First-principles data

α-quartz silicon(IV) oxide [P3₂21, no. 154], Hf_Si-Zr_Si, charge -1, spin 1/2, about C1 symmetry, nucleus: O with 1 Si at 1.59 Å and 1 Hf at 1.95 Å, 4.65 Å from the atom with the most spin by PBEsol on HSE06 geometries (remark: a lower, rearranged state exists) → a_iso(¹⁷O) -24.0 MHz, ¹⁷O anisotropic hfi parameter (A∥ − a)/2 -2.99 MHz, ¹⁷O NQCC -2.62 MHz, Voronoi spin population of the atom 0.021 electrons
hafnium zirconate [Pc, no. 7], Al_Hf-Y_Zr, polar orthorhombic phase, Hf and Zr in alternate (001) planes, charge -1, spin 1/2, about C1 symmetry, nucleus: O with 1 Al at 1.93 Å, 1 Hf at 2.37 Å and 1 Y at 2.45 Å, with the most spin by DD-PBE0 on HSE06 geometries (remark: this charge is never the stable one) → a_iso(¹⁷O) -44.5 MHz, ¹⁷O anisotropic hfi parameter (A∥ − a)/2 -119 MHz, ¹⁷O NQCC -13.0 MHz, Voronoi spin population of the atom 0.787 electrons
monoclinic hafnium(IV) oxide, Pd_Hf, charge +2, spin 1, about C1 symmetry, nucleus: O with 1 Pd at 2.10 Å and 3 Hf at 2.20 to 2.46 Å, 3.14 Å from the atom with the most spin by r²SCAN on HSE06 geometries (remark: in a test radical the isotropic part was over 25% off the all-electron value) → a_iso(¹⁷O) -7.11 MHz, ¹⁷O anisotropic hfi parameter (A∥ − a)/2 -4.96 MHz
B1 magnesium monoxide, Na_Mg-Na_Mg, charge -1, spin 1/2, about C2v symmetry, nucleus: O with 4 Mg at 2.05 to 2.19 Å and 2 Na at 2.30 Å, with the most spin by r²SCAN on HSE06 geometries (remark: HSE06, which gave the structure, may spread the hole too far; in a test radical the isotropic part was over 25% off the all-electron value) → a_iso(¹⁷O) -54.4 MHz, ¹⁷O anisotropic hfi parameter (A∥ − a)/2 -74.3 MHz
α-Al2O3 [R-3c], C on O's site next to Y on Al's site, charge +1, spin 1/2, about C1 symmetry, nucleus: O with 3 Al at 1.83 to 2.12 Å and 1 Y at 2.22 Å, 2.57 Å from the atom with the most spin by r²SCAN on HSE06 geometries (remark: a lower, rearranged state exists; in a test radical the isotropic part was over 25% off the all-electron value) → a_iso(¹⁷O) -19.1 MHz, ¹⁷O anisotropic hfi parameter (A∥ − a)/2 -7.49 MHz
hafnium(IV) silicate [I4₁/amd, no. 141], Si_Hf-Si_Hf, charge +3, spin 3/2, about C1 symmetry, nucleus: O with 1 Si at 1.70 Å and 1 Hf at 2.36 Å, with the most spin by PBEsol on HSE06 geometries → a_iso(¹⁷O) -6.78 MHz, ¹⁷O anisotropic hfi parameter (A∥ − a)/2 -29.1 MHz, ¹⁷O NQCC -8.95 MHz, Voronoi spin population of the atom 0.694 electrons
cubic yttrium sesquioxide, Oᵢ-Oᵢ, charge +1, spin 1/2, about C1 symmetry, nucleus: O with 1 O at 1.46 Å and 3 Y at 2.23 to 2.43 Å, part of the defect, 2.72 Å from the atom with the most spin by DFT-HSE06 → a_iso(¹⁷O) 2.30 MHz, ¹⁷O anisotropic hfi parameter (A∥ − a)/2 -0.78 MHz, ¹⁷O NQCC -18.0 MHz, ηQ 0.07, Voronoi spin population of the atom 0.003 electrons, p-orbital spin population in the atom's PAW sphere 0.003 electrons
c-diindium trioxide, As_O, charge +2, spin 1/2, about C1 symmetry, nucleus: O with 4 In at 2.14 to 2.24 Å, 3.56 Å from the atom with the most spin by PBEsol on HSE06 geometries (remark: this charge is never the stable one) → a_iso(¹⁷O) -10.2 MHz, ¹⁷O anisotropic hfi parameter (A∥ − a)/2 -5.93 MHz, ¹⁷O NQCC 1.48 MHz, Voronoi spin population of the atom 0.042 electrons
baddeleyite (zirconium(IV) oxide), F_O-Si_Zr, charge 0, spin 1/2, on the O site with 4 Zr at a mean 2.21 Å, about C1 symmetry, nucleus: O with 1 Si at 1.66 Å and 2 Zr at 2.13 to 2.22 Å, 1.66 Å from the atom with the most spin by r²SCAN on HSE06 geometries (remark: this charge is never the stable one; in a test radical the isotropic part was over 25% off the all-electron value) → a_iso(¹⁷O) -63.0 MHz, ¹⁷O anisotropic hfi parameter (A∥ − a)/2 -8.50 MHz
α-quartz germanium(IV) oxide [P3₁21, no. 152], Hf_Ge-N_O, charge +1, spin 1, about C1 symmetry, nucleus: O with 1 Ge at 1.73 Å and 1 Hf at 1.92 Å, 2.82 Å from the atom with the most spin by r²SCAN on HSE06 geometries (remark: in a test radical the isotropic part was over 25% off the all-electron value) → a_iso(¹⁷O) -5.62 MHz, ¹⁷O anisotropic hfi parameter (A∥ − a)/2 -2.49 MHz
ZrSiO4 [I41/amd], La on Zr's site next to Y on Zr's site, charge 0, spin 1, about C1 symmetry, nucleus: O with 1 Si at 1.65 Å and 2 Zr at 2.18 to 2.30 Å, 2.27 Å from the atom with the most spin by PBEsol on HSE06 geometries (remark: the defect's images may have set the spin's place) → a_iso(¹⁷O) -15.8 MHz, ¹⁷O anisotropic hfi parameter (A∥ − a)/2 -22.4 MHz, ¹⁷O NQCC 3.10 MHz, Voronoi spin population of the atom 0.282 electrons
beta-gallium sesquioxide, Fe_Ga-Li_Ga, charge -1, spin 2, on the Ga site with 4 O at a mean 1.84 Å and the Ga site with 6 O at a mean 2.00 Å, about C1 symmetry, nucleus: O with 3 Ga at 1.86 to 2.07 Å and 1 Fe at 2.12 Å, 2.12 Å from the atom with the most spin by r²SCAN on HSE06 geometries (remark: in a test radical the isotropic part was over 25% off the all-electron value) → a_iso(¹⁷O) -11.7 MHz, ¹⁷O anisotropic hfi parameter (A∥ − a)/2 -2.90 MHz
antiferrodistortive strontium titanium trioxide, Tc_Ti, charge 0, spin 3/2, about C1 symmetry, nucleus: O with 1 Ti at 1.90 Å, 1 Tc at 2.00 Å and 2 Sr at 2.67 to 2.72 Å, 2.0 Å from the atom with the most spin by PBEsol on HSE06 geometries (remark: some of the distortion may be the host's own) → a_iso(¹⁷O) 1.43 MHz, ¹⁷O anisotropic hfi parameter (A∥ − a)/2 1.66 MHz, ¹⁷O NQCC -2.07 MHz, Voronoi spin population of the atom 0.083 electrons
rutile TiO2 [P42/mnm], Mo on Ti's site, charge -1, spin 3/2, about D2h symmetry, nucleus: O with 2 Ti at 1.90 to 1.92 Å and 1 Mo at 2.06 Å, 2.06 Å from the atom with the most spin, mean of 4 alike by DD-PBE0 on HSE06 geometries → a_iso(¹⁷O) 2.20 MHz, ¹⁷O anisotropic hfi parameter (A∥ − a)/2 1.18 MHz, ¹⁷O NQCC 1.71 MHz, Voronoi spin population of the atom 0.060 electrons